Relaxed structures from a DFT study of Fe on Hf's site in HfSiO4 (I41/amd)

They can include metastable forms and reference structures, such as a clean host or a free molecule. Learned potentials proposed many of the starting structures, and made any amorphous part.

A periodic cell (FeHf29O120Si30, charge -2, net moment 4 μB), relaxed in DD-r2SCAN (26.9% exact exchange):
180
Lattice="9.8282 3.2761 8.9057 3.2761 -9.8282 -8.9057 -3.2761 9.8282 -8.9057" pbc="T T T"
O 0 1.22 -15.925
Si -0.001 0.023 -14.85
O 1.2 -3.272 -14.428
O 1.207 0.013 -13.782
Hf 3.276 -0.009 -13.355
Si -0.003 3.269 -13.361
O 3.276 -2.07 -12.974
O 3.284 2.068 -12.938
O -0.001 2.067 -12.281
O -0.005 4.477 -12.288
Si 3.276 -3.276 -11.879
Hf 0.005 -0.006 -11.875
Si 3.275 3.276 -11.872
O 2.071 -0.002 -11.468
O 4.481 -0.004 -11.467
O -2.069 6.555 -11.446
O 2.012 -3.275 -10.921
O 4.539 -3.277 -10.921
O 2.065 3.287 -10.81
O 4.486 3.289 -10.809
Si 3.275 -6.541 -10.381
Si 3.276 -0.012 -10.381
Hf -0.006 3.275 -10.395
Hf 6.552 3.276 -10.391
O 6.568 -1.193 -9.983
O -0.001 1.213 -9.968
O 6.548 1.214 -9.971
O -0.004 5.344 -9.971
O 3.275 -7.792 -9.358
O 3.276 1.24 -9.358
O 3.276 -5.385 -9.292
O 3.275 -1.167 -9.292
O 3.277 5.341 -9.316
Hf 3.278 -9.814 -8.901
Fe 3.275 -3.276 -8.906
Si 6.553 0.002 -8.906
Hf 3.273 3.261 -8.901
Si -0.001 6.552 -8.905
O 1.167 -3.277 -8.518
O 5.385 -3.276 -8.518
O 1.202 3.276 -8.491
O 5.346 3.277 -8.488
O 7.757 3.275 -8.488
O 5.359 -6.568 -7.827
O 1.193 0.016 -7.827
O 5.359 0.016 -7.828
O 7.765 0 -7.842
O 1.208 6.549 -7.84
O -1.209 6.556 -7.84
Hf 3.275 -6.489 -7.451
Hf 3.276 -0.064 -7.451
Si 6.54 -3.277 -7.43
Si -0.007 3.273 -7.425
Si 6.552 3.276 -7.419
Hf 3.276 6.546 -7.416
O 3.275 2.056 -7.019
O 9.827 2.077 -6.999
O 3.276 4.475 -6.999
O 3.275 -4.54 -6.889
O 3.276 -2.012 -6.889
O -0.012 2.07 -6.354
O 6.563 2.07 -6.351
O -0.003 4.484 -6.365
O 6.541 4.482 -6.351
O 0.002 8.62 -6.365
O 6.548 -4.481 -6.344
O 6.55 -2.072 -6.343
Hf 6.542 -6.549 -5.935
Si 3.276 -3.276 -5.932
Hf 0.01 -0.003 -5.935
Hf 6.546 -0.005 -5.936
Si 3.276 3.253 -5.944
Hf -0.001 6.552 -5.929
Hf 6.557 6.557 -5.936
O 4.493 -6.58 -5.502
O 2.058 0.028 -5.502
O 4.498 0.028 -5.501
O 8.619 0.001 -5.53
O 2.075 6.548 -5.522
O 8.605 6.523 -5.5
O 4.484 6.551 -5.53
O 8.62 -3.285 -4.873
O 2.068 3.263 -4.876
O 4.484 3.254 -4.875
O 8.619 3.298 -4.875
O 2.069 9.828 -4.871
O 2.069 -3.276 -4.836
O 4.482 -3.276 -4.837
Hf 6.543 -3.277 -4.456
Si 3.278 0.007 -4.455
Hf 6.552 3.276 -4.452
Si 9.82 0.003 -4.45
Hf -0.001 3.284 -4.449
Si 3.283 6.549 -4.45
O -0.001 5.346 -4.068
O 6.552 -5.345 -4.034
O 6.565 -1.207 -4.029
O -0.009 1.208 -4.032
O 6.573 1.209 -4.03
O 6.53 5.343 -4.03
O 6.538 7.759 -4.029
O 9.832 -5.345 -3.386
O 3.28 -1.201 -3.383
O 9.8 -1.217 -3.403
O 3.276 1.208 -3.375
O 9.799 1.223 -3.404
O 3.304 5.329 -3.404
O 3.303 7.769 -3.403
Hf 3.276 -3.276 -2.976
Hf 9.831 -3.266 -2.969
Si 0 0 -2.967
Si 6.574 0.001 -2.961
Hf 3.27 3.282 -2.969
Si 6.529 6.551 -2.961
Hf 3.273 9.818 -2.969
O 7.758 -3.288 -2.551
O 11.899 -3.272 -2.561
O 1.204 3.278 -2.562
O 5.346 3.265 -2.554
O 7.757 3.287 -2.554
O 5.345 9.84 -2.551
O 5.344 -3.279 -2.54
O 1.21 -0.011 -1.904
O 5.353 0.001 -1.906
O 7.771 -0.001 -1.886
O 5.332 6.553 -1.886
O 7.75 6.551 -1.906
Si 6.555 -3.282 -1.48
Hf 3.281 0.001 -1.489
Hf 9.891 0.001 -1.454
Si 6.552 3.276 -1.485
Hf 3.212 6.551 -1.454
Si 6.549 9.834 -1.48
O 9.831 -4.49 -1.065
O 3.279 -2.068 -1.065
O 9.812 -2.083 -1.077
O 3.276 2.063 -1.063
O 9.812 2.083 -1.077
O 3.291 4.469 -1.077
O 6.551 -2.074 -0.414
O 6.55 2.07 -0.417
O 6.553 4.482 -0.417
O 6.552 8.626 -0.414
O 6.55 11.039 -0.411
Si 9.826 -3.279 0
Hf 6.566 -0.002 -0.004
Si 3.278 3.274 0.001
Si 9.825 3.278 0.001
Hf 6.537 6.554 -0.004
O 2.073 0 0.415
O 4.487 0.002 0.411
O 8.616 6.55 0.411
O 8.588 0 0.453
O 4.516 6.552 0.453
O 8.614 -3.276 1.064
O 11.02 -3.292 1.078
O 4.489 3.279 1.066
O 8.614 3.273 1.066
Si 3.282 0.003 1.481
Si 9.839 0 1.476
Hf 6.552 3.276 1.486
Hf 6.551 9.834 1.49
O 6.541 -1.211 1.905
O 6.539 1.21 1.904
O 6.564 5.342 1.904
O 6.562 7.763 1.905
O 9.83 -1.204 2.563
O 3.287 1.206 2.552
O 9.832 1.205 2.562
Si 6.551 0 2.968
Si 6.552 6.552 2.968
O 5.344 3.28 3.386
O 7.759 3.272 3.386
O 7.759 0.008 4.033
O 7.759 6.552 4.035
Hf 9.836 0 4.45
Si 6.552 3.276 4.453
O 9.828 2.069 4.872
O 6.547 2.068 5.52
O 8.618 3.263 7.002

A periodic cell (FeHf29O120Si30, charge -1, net moment 5 μB), relaxed in r2SCAN:
180
Lattice="9.8719 3.2906 8.956 3.2906 -9.8719 -8.956 -3.2906 9.8719 -8.956" pbc="T T T"
O 0.002 1.227 -16.013
Si 0.001 0.018 -14.932
O 1.209 -3.288 -14.513
O 1.216 0.011 -13.854
Hf 3.293 -0.009 -13.432
Si -0.002 3.286 -13.434
O 3.29 -2.08 -13.035
O 3.293 2.068 -13.014
O -0.003 2.074 -12.352
O -0.003 4.5 -12.354
Si 3.29 -3.291 -11.938
Hf 0.003 -0.004 -11.941
Si 3.288 3.282 -11.939
O 2.078 -0.025 -11.525
O 4.504 -0.025 -11.526
O -2.077 6.586 -11.517
O 2.049 -3.291 -10.919
O 4.531 -3.291 -10.919
O 2.073 3.282 -10.863
O 4.503 3.283 -10.863
Si 3.289 -6.526 -10.439
Si 3.291 -0.055 -10.439
Hf -0.011 3.289 -10.45
Hf 6.581 3.291 -10.448
O 6.587 -1.208 -10.036
O -0.003 1.216 -10.03
O 6.58 1.218 -10.031
O -0.003 5.365 -10.03
O 3.29 -7.768 -9.385
O 3.289 -5.326 -9.352
O 3.291 -1.255 -9.352
O 3.29 1.186 -9.385
O 3.29 5.353 -9.37
Hf 3.295 -9.845 -8.955
Fe 3.29 -3.291 -8.956
Si 6.581 0.001 -8.956
Hf 3.286 3.263 -8.955
Si -0.001 6.581 -8.956
O 1.255 -3.29 -8.56
O 5.326 -3.291 -8.56
O 1.205 3.285 -8.541
O 5.366 3.286 -8.539
O 7.795 3.295 -8.539
O 5.373 -6.587 -7.875
O 1.207 0.006 -7.875
O 5.372 0.006 -7.876
O 7.797 0.002 -7.881
O -1.216 6.584 -7.881
O 1.215 6.579 -7.881
Hf 3.29 -6.534 -7.477
Si 6.526 -3.292 -7.473
Hf 3.29 -0.047 -7.477
Si -0.012 3.288 -7.467
Si 6.581 3.29 -7.462
Hf 3.291 6.571 -7.462
O 3.287 2.063 -7.057
O 3.29 -4.532 -6.992
O 3.29 -2.05 -6.992
O 9.873 2.087 -7.047
O 3.288 4.494 -7.047
O 6.556 -4.505 -6.386
O 6.555 -2.079 -6.386
O -0.011 2.076 -6.388
O 6.586 2.076 -6.386
O -0.005 4.505 -6.394
O 6.575 4.505 -6.386
O 0.004 8.657 -6.394
Hf 6.574 -6.581 -5.97
Si 3.29 -3.291 -5.973
Hf 0.006 0 -5.97
Hf 6.576 -0.004 -5.97
Si 3.288 3.273 -5.976
Hf -0.001 6.581 -5.966
Hf 6.585 6.585 -5.97
O 8.655 0.002 -5.559
O 2.08 6.578 -5.557
O 4.506 6.579 -5.559
O 4.509 -6.594 -5.543
O 2.071 0.013 -5.543
O 4.512 0.012 -5.544
O 8.65 6.569 -5.544
O 2.079 -3.29 -4.876
O 4.501 -3.291 -4.876
O 8.649 -3.294 -4.898
O 2.074 3.28 -4.898
O 4.504 3.277 -4.899
O 8.657 3.304 -4.899
O 2.081 9.872 -4.898
Hf 6.571 -3.293 -4.479
Si 3.292 0.004 -4.478
Si 9.867 0.002 -4.478
Hf -0.003 3.3 -4.476
Hf 6.581 3.291 -4.478
Si 3.294 6.579 -4.478
O 6.581 -5.372 -4.057
O 6.592 -1.217 -4.057
O -0.004 1.222 -4.058
O 6.594 1.214 -4.057
O -0.001 5.37 -4.079
O 6.567 5.367 -4.057
O 6.57 7.798 -4.057
O 9.871 -5.366 -3.402
O 3.293 -1.21 -3.398
O 9.859 -1.219 -3.412
O 3.292 1.216 -3.396
O 9.859 1.222 -3.412
O 3.302 5.359 -3.412
O 3.303 7.8 -3.412
Hf 3.29 -3.291 -2.989
Hf 9.871 -3.284 -2.985
Si 0.001 0.008 -2.983
Si 6.598 -0.002 -2.979
Hf 3.286 3.295 -2.985
Si 6.563 6.583 -2.979
Hf 3.29 9.865 -2.985
O 5.366 -3.295 -2.561
O 7.795 -3.301 -2.567
O 11.948 -3.266 -2.57
O 1.211 3.316 -2.569
O 5.366 3.285 -2.569
O 7.795 3.296 -2.569
O 5.366 9.882 -2.567
O 1.217 0.008 -1.907
O 5.378 -0.002 -1.909
O 7.808 -0.003 -1.898
O 5.353 6.584 -1.899
O 7.784 6.583 -1.909
Si 6.583 -3.302 -1.489
Hf 3.3 0.001 -1.494
Hf 9.919 0 -1.478
Si 6.581 3.291 -1.493
Hf 3.243 6.581 -1.478
Si 6.578 9.883 -1.489
O 9.872 -4.509 -1.075
O 3.293 -2.075 -1.074
O 9.865 -2.083 -1.08
O 3.292 2.074 -1.074
O 9.865 2.082 -1.079
O 3.296 4.499 -1.079
O 6.586 -2.085 -0.414
O 6.585 2.076 -0.417
O 6.576 4.505 -0.417
O 6.575 8.666 -0.414
O 6.581 11.099 -0.414
Si 9.871 -3.292 0
Hf 6.608 -0.005 0
Si 3.291 3.29 0.001
Si 9.87 3.291 0.001
Hf 6.553 6.586 0
O 2.084 0.005 0.415
O 4.518 0 0.415
O 8.685 0 0.429
O 4.477 6.581 0.429
O 8.644 6.581 0.415
O 8.655 -3.293 1.075
O 11.08 -3.297 1.08
O 4.508 3.291 1.076
O 8.653 3.29 1.076
Si 3.301 0.002 1.489
Si 9.926 0.001 1.483
Hf 6.581 3.291 1.493
Hf 6.579 9.882 1.494
O 6.589 -1.218 1.908
O 6.589 1.213 1.908
O 6.573 5.368 1.908
O 6.572 7.799 1.908
O 9.897 -1.212 2.57
O 3.3 1.214 2.568
O 9.896 1.214 2.57
Si 6.589 -0.002 2.983
Si 6.572 6.583 2.983
O 5.366 3.291 3.403
O 7.796 3.29 3.403
O 7.803 0.003 4.058
O 7.79 6.581 4.058
Hf 9.881 0.003 4.477
Si 6.581 3.291 4.478
O 9.871 2.082 4.899
O 6.581 2.076 5.554
O 8.658 3.298 7.049

A periodic cell (FeHf29O120Si30, charge -2, net moment 4 μB), relaxed in r2SCAN:
180
Lattice="9.8719 3.2906 8.956 3.2906 -9.8719 -8.956 -3.2906 9.8719 -8.956" pbc="T T T"
O 0 1.227 -16.017
Si -0.001 0.023 -14.934
O 1.208 -3.287 -14.511
O 1.214 0.013 -13.858
Hf 3.29 -0.009 -13.43
Si -0.003 3.283 -13.437
O 3.29 -2.078 -13.047
O 3.298 2.075 -13.012
O -0.005 4.499 -12.356
O -0.001 2.075 -12.348
Si 3.29 -3.291 -11.944
Hf 0.005 -0.006 -11.942
Si 3.29 3.291 -11.94
O 2.079 -0.004 -11.534
O 4.503 -0.006 -11.533
O -2.076 6.584 -11.513
O 2.02 -3.29 -10.976
O 4.56 -3.292 -10.976
O 2.072 3.301 -10.869
O 4.508 3.303 -10.868
Hf -0.007 3.29 -10.453
Si 3.29 -6.568 -10.439
Si 3.291 -0.014 -10.439
Hf 6.581 3.29 -10.45
O 6.597 -1.201 -10.041
O 0 1.221 -10.027
O 6.577 1.221 -10.029
O -0.004 5.365 -10.03
O 3.29 -7.828 -9.409
O 3.291 1.246 -9.409
O 3.292 5.362 -9.367
O 3.291 -5.404 -9.342
O 3.29 -1.178 -9.342
Hf 3.293 -9.857 -8.951
Fe 3.29 -3.291 -8.956
Si 6.582 0.002 -8.956
Hf 3.288 3.275 -8.951
Si -0.001 6.581 -8.956
O 1.177 -3.291 -8.569
O 5.403 -3.29 -8.569
O 1.209 3.291 -8.541
O 5.368 3.292 -8.538
O 7.794 3.289 -8.538
O 5.38 -6.597 -7.87
O 1.2 0.016 -7.87
O 5.381 0.016 -7.87
O 7.802 0 -7.885
O -1.216 6.585 -7.882
O 1.215 6.578 -7.882
Hf 3.289 -6.517 -7.494
Si 6.567 -3.291 -7.472
Hf 3.291 -0.064 -7.494
Si -0.007 3.288 -7.467
Si 6.581 3.29 -7.461
Hf 3.291 6.575 -7.458
O 3.289 2.063 -7.061
O 9.871 2.084 -7.04
O 3.291 4.497 -7.04
O 3.289 -4.561 -6.935
O 3.291 -2.021 -6.935
O 6.575 -4.503 -6.379
O 6.577 -2.079 -6.378
O -0.012 2.077 -6.387
O 6.592 2.077 -6.385
O -0.003 4.506 -6.398
O 6.57 4.504 -6.385
O 0.002 8.657 -6.398
Hf 6.57 -6.578 -5.969
Si 3.29 -3.291 -5.967
Hf 0.01 -0.003 -5.969
Hf 6.575 -0.005 -5.969
Si 3.291 3.268 -5.978
Hf -0.001 6.581 -5.962
Hf 6.586 6.586 -5.969
O 8.656 0.001 -5.563
O 2.082 6.577 -5.555
O 4.506 6.58 -5.563
O 4.515 -6.608 -5.535
O 2.066 0.027 -5.535
O 4.52 0.028 -5.534
O 8.641 6.553 -5.534
O 2.077 -3.291 -4.864
O 4.503 -3.291 -4.864
O 8.656 -3.299 -4.899
O 2.075 3.277 -4.902
O 4.506 3.269 -4.9
O 8.655 3.312 -4.9
O 2.076 9.872 -4.896
Hf 6.572 -3.291 -4.481
Si 3.293 0.007 -4.481
Si 9.864 0.003 -4.475
Hf -0.001 3.299 -4.474
Hf 6.581 3.29 -4.478
Si 3.297 6.578 -4.475
O 6.581 -5.367 -4.059
O 6.594 -1.215 -4.054
O -0.009 1.215 -4.056
O 6.602 1.216 -4.055
O -0.001 5.368 -4.091
O 6.559 5.365 -4.055
O 6.567 7.796 -4.054
O 9.876 -5.366 -3.403
O 3.294 -1.209 -3.4
O 9.845 -1.225 -3.42
O 3.291 1.216 -3.392
O 9.844 1.23 -3.422
O 3.318 5.351 -3.422
O 3.317 7.806 -3.42
Hf 3.29 -3.291 -2.993
Hf 9.874 -3.281 -2.986
Si 0 0 -2.984
Si 6.604 0.001 -2.977
Hf 3.285 3.296 -2.986
Si 6.558 6.58 -2.977
Hf 3.287 9.862 -2.986
O 5.366 -3.293 -2.557
O 7.794 -3.302 -2.568
O 11.949 -3.285 -2.577
O 1.211 3.294 -2.578
O 5.367 3.28 -2.57
O 7.794 3.301 -2.57
O 5.367 9.883 -2.568
O 1.218 -0.01 -1.913
O 5.374 0.001 -1.915
O 7.808 -0.001 -1.895
O 5.353 6.582 -1.895
O 7.787 6.581 -1.915
Si 6.584 -3.297 -1.489
Hf 3.296 0.001 -1.497
Hf 9.936 0.001 -1.462
Si 6.581 3.291 -1.494
Hf 3.226 6.58 -1.462
Si 6.578 9.878 -1.489
O 9.875 -4.512 -1.073
O 3.294 -2.075 -1.074
O 9.855 -2.09 -1.085
O 3.29 2.07 -1.071
O 9.856 2.091 -1.085
O 3.306 4.49 -1.085
O 6.58 -2.081 -0.415
O 6.58 2.077 -0.417
O 6.582 4.504 -0.417
O 6.581 8.662 -0.415
O 6.579 11.091 -0.411
Si 9.87 -3.293 0
Hf 6.596 -0.003 -0.004
Si 3.292 3.289 0.001
Si 9.869 3.292 0.001
Hf 6.565 6.584 -0.004
O 2.08 -0.001 0.415
O 4.509 0.001 0.412
O 8.652 6.58 0.412
O 8.625 0 0.454
O 4.536 6.581 0.454
O 8.651 -3.29 1.071
O 11.071 -3.306 1.086
O 4.511 3.294 1.074
O 8.65 3.287 1.074
Si 3.296 0.003 1.489
Si 9.885 0 1.484
Hf 6.581 3.291 1.495
Hf 6.58 9.878 1.498
O 6.57 -1.219 1.914
O 6.568 1.217 1.913
O 6.593 5.364 1.913
O 6.591 7.8 1.914
O 9.875 -1.212 2.578
O 3.302 1.213 2.569
O 9.877 1.212 2.577
Si 6.581 0 2.984
Si 6.581 6.581 2.984
O 5.366 3.295 3.404
O 7.796 3.286 3.404
O 7.796 0.008 4.057
O 7.795 6.581 4.06
Hf 9.88 0 4.475
Si 6.581 3.291 4.478
O 9.871 2.076 4.897
O 6.576 2.075 5.553
O 8.654 3.278 7.044
